DFT results

compound; symmetry; case; functional; difference between the direct and fundamental band gaps (G0W0 from r2SCAN) [eV]
ordered MgGe₀.₅Si₀.₅N₂; Pmn2₁; start: r²SCAN; G₀W₀@r2SCAN; 0.00